Calculated properties

MACE-MPA-0 (machine-learned potential) predicts that a neutral Sb vacancy in rosiaite-type PbSb2O6 (27-atom cell, from the pure elements) has a formation energy of 11.74 eV.

r2SCAN+rVV10 gives Mo2WO9 [Cmmm] an E_form of -2.07 eV per atom.